Computed values

When Zn at the Σ9 (221)[1-10] symmetric tilt grain boundary in fcc Rh (substituting for Rh, 2.31 solute atoms per nm²) is calculated with LAK + Landauer transport (remark: the same calculation in r2SCAN missed its lab check on pure metals' clean boundaries; may not be converged), the added area-specific resistance vs. the undoped boundary is 0.082 fΩ m², the specific resistance (resistance × area) is 0.479 fΩ m², the electron reflection coefficient R (mean) is 52.2 % and the Landauer–Büttiker conductance per unit area is 1.089 ×10¹⁵ S/m².